adsorbed C atom on N-precovered Ir(111), N precoverage 3.9 × 10¹⁴ cm⁻², supercell area of 1.03 nm² / optB88-vdW//rev-vdW-DF2 (remark: the same calculation in rev-vdW-DF2 missed its lab check on clean surfaces) / formation energy referenced to gas-phase CH$_4$ and H$_2$: 2.07 eV / E$_{ads}$ − E$_{ads}$(clean surface), positive if weaker: 0.61 eV
SiHCl2 adsorbed on Si-terminated C54-TiSi2(111) precovered with 3.9 (Cp) per nm², supercell area of 1.82 nm² / RPBE//rev-vdW-DF2 (remark: the same calculation in rev-vdW-DF2 missed its lab check on clean surfaces; the layer has a lower arrangement that the search missed) / reaction energy to form it from the gases HCl, SiH$_4$ and H$_2$: 0.01 eV
SiH$_3$SiH$_2$SiH$_2$(ads) on (Co,Si)-terminated CoSi(100) with PF$_3$(ads) already present at 4.3 nm⁻², supercell area of 1.17 nm² / r2SCAN+rVV10//rev-vdW-DF2 (remark: the same calculation in rev-vdW-DF2 missed its lab check on clean surfaces; an adsorbed state may be short-lived; the slab's lower magnetic state isn't used) / formation energy referenced to gas-phase SiH$_4$ and H$_2$: -0.88 eV
interstitial O near the interface of amorphous HfO2 on amorphous InGaZnO4, 0.8 Å into the amorphous InGaZnO4 from interface 2, bonded to 1 Hf + 1 In + 1 O at charge +1, bonded to 1 Ga + 2 Hf at charge -2, Fermi level at the VBM of amorphous InGaZnO4, against O2 molecules / HISS (remark: one site in one model; includes a wider rearrangement of the stack; the defect moves or rebonds away from this site; its depth differs with its charge; not checked against measurements) / formation energy, charge state -1: 4.28 eV
CH$_3$CHOH on O/Ru(0001) at an O precoverage of 9.8 atoms/nm², supercell area of 1.02 nm² / optB88-vdW//rev-vdW-DF2 (remark: the same calculation in rev-vdW-DF2 missed its lab check on clean surfaces) / reaction energy to form it from the gases CH$_4$, H$_2$O and H$_2$: 1.43 eV / E$_{ads}$ − E$_{ads}$(clean surface), positive if weaker: 0.18 eV
interstitial O near the interface of Al2O3 on Al0.25Ga0.75N(0001), 5.4 Å into the Al0.25Ga0.75N from interface 2, the N face, (000-1), of Al0.25Ga0.75N against Al2O3, bonded to 2 Al + 2 Ga at charge +2, bonded to 2 Al + 1 N at charge 0, Fermi level at the VBM of Al0.25Ga0.75N, against O2 molecules / HISS (remark: one site in one model; includes a wider rearrangement of the stack; the defect moves or rebonds away from this site; not checked against measurements) / formation energy, charge state +2: -2.76 eV / formation energy, charge state +1: -0.89 eV
SiH3SiH2 adsorbed on Ni/Si-terminated NiSi(111) precovered with 1.9 dmap per nm², 1.54 nm² cell, dmap: 1-dimethylamino-2-propoxide / rev-vdW-DF2 (remark: this method missed its lab check on clean surfaces; the layer has a lower arrangement that the search missed) / formation energy referenced to gas-phase SiH$_4$ and H$_2$: -0.79 eV
In_Al point defect close to the interface of amorphous Al$_2$O$_3$ on amorphous InGaZnO$_4$, 1.4 Å into the amorphous Al2O3 from interface 2, at a site bonded to 4 O, Fermi level at the VBM of amorphous InGaZnO4, against tetragonal In and fcc Al / HISS (remark: one site in one model; a hybrid's energy for a metal is a doubtful reference; not checked against measurements) / formation energy, charge state 0: 4.59 eV
oxygen vacancy near the interface between Al$_2$O$_3$ and In-terminated InAs(001), 0.2 Å into the InAs from interface 2, the lower cation-terminated (001) face of InAs against Al2O3, at a site bonded to 1 Al + 2 In, Fermi level at the VBM of InAs, against O2 molecules / HISS (remark: one site in one model; not checked against measurements) / formation energy, charge state 0: 3.14 eV
Me-amd adsorbed on Si-terminated NiSi2(111) precovered with 15.6 Ni per nm², 1.15 nm² cell, Me-amd: N,N'-dimethylacetamidinate / r2SCAN+rVV10//rev-vdW-DF2 (remark: the same calculation in rev-vdW-DF2 missed its lab check on clean surfaces) / reaction energy to form it from the gases CH$_4$, NH$_3$ and H$_2$: 3.46 eV / E$_{ads}$ − E$_{ads}$(clean surface), positive if weaker: -0.02 eV
SiCl$_2$N(CH$_3$)$_2$ on Si-terminated HfSi(210) (b < c < a setting) / optB88-vdW//rev-vdW-DF2 (remark: the same calculation in rev-vdW-DF2 missed its lab check; some starts fell apart, so it may be short-lived) / E$_{form}$ relative to CH$_4$, NH$_3$, SiH$_4$, HCl and H$_2$ gases: -2.39 eV
atomic H adsorbed on Si-terminated MnP-type RhSi(011) (axes b < a < c) precovered with 15.2 H per nm², supercell area of 1.58 nm² / r2SCAN+rVV10//rev-vdW-DF2 (remark: the same calculation in rev-vdW-DF2 missed its lab check on clean surfaces) / E$_f$ [reference species: H$_2$(g)]: 0.01 eV / E$_{ads}$ − E$_{ads}$(clean surface), positive if weaker: 0.39 eV
Ru(acac)2(CO) adsorbed on Al/Ru-terminated RuAl(110), acac: acetylacetonate / r2SCAN+rVV10//rev-vdW-DF2 (remark: the same calculation in rev-vdW-DF2 missed its lab check; the slab's lower magnetic state isn't used) / formation energy relative to Ru(s), CH$_4$(g), H$_2$O(g) and H$_2$(g): 10.45 eV
C2H5 adsorbed on Mo(110) precovered with 1.1 PhMe per nm², supercell area of 1.75 nm² / optB88-vdW//rev-vdW-DF2 (remark: the same calculation in rev-vdW-DF2 missed its lab check on clean surfaces) / formation energy referenced to gas-phase CH$_4$ and H$_2$: 0.57 eV
cyclic surface species [CH$_2$CH$_2$CH$_2$CH$_2$CH] on the Al termination of NiAl(100) / r2SCAN+rVV10//rev-vdW-DF2 (remark: the same calculation in rev-vdW-DF2 missed its lab check) / formation energy referenced to gas-phase CH$_4$ and H$_2$: 3.40 eV
Si/Ti-terminated Ti$_5$Si$_3$(0001) with adsorbed SiCl$_2$SiCl$_3$ / optB88-vdW//rev-vdW-DF2 (remark: the same calculation in rev-vdW-DF2 missed its lab check; the program warned about an electronic state; some starts fell apart, so it may be short-lived) / reaction energy to form it from the gases HCl, SiH$_4$ and H$_2$: -6.92 eV
interstitial H near the interface of Al2O3 on cation-terminated In0.5Ga0.5As(001), 0.6 Å into the amorphous Al2O3 from interface 1, the upper cation-terminated (001) face of In0.5Ga0.5As against Al2O3, bonded to 1 O at charge +1, bonded to 1 O at charge -1, Fermi level at the VBM of In0.5Ga0.5As, against H2 molecules / HISS (remark: one site in one model; the H stays a proton, with its electrons on the stack's own atoms; not converged with the cell's size; not checked against measurements) / formation energy, charge state 0: 1.11 eV
adsorbed SiH$_3$ on Si-terminated Mo$_3$Si(110) carrying 14.8 pre-adsorbed F per nm², supercell area of 1.35 nm² / optB88-vdW//rev-vdW-DF2 (remark: the same calculation in rev-vdW-DF2 missed its lab check on clean surfaces; the surface itself rearranges; the layer rearranges into a lower form than its reference; the layer has a lower arrangement that the search missed; may include a further rebuilding of the surface) / formation energy referenced to gas-phase SiH$_4$ and H$_2$: -0.05 eV / E$_{ads}$ − E$_{ads}$(clean surface), positive if weaker: 0.94 eV
vacant O site in amorphous In–Nb oxide (In:Nb = 5:1), mean over 3 sampled sites with 1 In + 1 Nb around O, Fermi level at the conduction band bottom, relative to ½O$_2$ / HSE06 hybrid DFT (remark: a learned potential made the glass; not checked against measurements; single trapped electrons weren't searched, and may be lower in hybrids) / formation energy of the defect in the +2 charge state: 2.91 eV
HCOO adsorbed on (111)-oriented rhodium after prior adsorption of 1.3 C₅H₅ groups per nm², supercell area of 1.57 nm² / r2SCAN+rVV10//rev-vdW-DF2 (remark: the same calculation in rev-vdW-DF2 missed its lab check on clean surfaces; the slab's lower magnetic state isn't used) / reaction energy to form it from the gases H$_2$O, CH$_4$ and H$_2$: 1.05 eV
Ni(PF$_3$)/SiCl-covered δ-Ni$_2$Si(100) (b < a < c, Ni-terminated, 8.6 SiCl/nm²), supercell area of 1.05 nm² / RPBE//rev-vdW-DF2 (remark: the same calculation in rev-vdW-DF2 missed its lab check on clean surfaces; the layer rearranges into a higher form than its reference, and a lower one may exist; the layer has a lower arrangement that the search missed) / formation energy relative to Ni(s), HF(g), PH$_3$(g) and H$_2$(g): -0.30 eV / E$_{ads}$ − E$_{ads}$(clean surface), positive if weaker: 1.96 eV
Al(C2H5)(dmap) adsorbed on Al/Cu-terminated η2-CuAl(001) (axes b < c < a), dmap: 1-dimethylamino-2-propoxide / r2SCAN+rVV10//rev-vdW-DF2 (remark: the same calculation in rev-vdW-DF2 missed its lab check) / formation energy (reference states: Al(s), CH$_4$(g), H$_2$O(g), NH$_3$(g), H$_2$(g)): 3.38 eV
ZrSi$_2$ in Cmcm, neutral Si vacancy (VSi) / optB86b-vdW on r2SCAN geometries (remark: not checked against measurements) / formation energy referenced to bulk Si: 1.02 eV
CH$_3$CH(CH$_3$)NH on Al-terminated Ni$_2$Al$_3$(10$\bar{1}$1) / RPBE//rev-vdW-DF2 (remark: the same calculation in rev-vdW-DF2 missed its lab check) / reaction energy to form it from the gases CH$_4$, NH$_3$ and H$_2$: 1.38 eV